Simulation summary

r²SCAN gives an O atom (bonded to 1 In, 1 Ga and 2 Zn; 3.43 Å from the defect) at an O vacancy holding one H (charge +1; as H on metal; the missing O was bonded to 1 Ga and 3 Zn; nearest metals Zn at 1.8 Å, Zn at 1.9 Å, Zn at 2.6 Å, Ga at 3.0 Å and In at 3.4 Å) in amorphous InGaZnO4 (remark: not checked against measurements; a learned potential made the glass; without the cell's charged background, about 0.2 eV higher per unit of positive charge; with the core hole its sign may differ) an initial-state O 1s binding-energy shift (relative to its element's mean in the defect-free film) of 0.73 eV and an initial-state O 1s binding-energy shift (relative to the same atom without the defect) of 0.02 eV.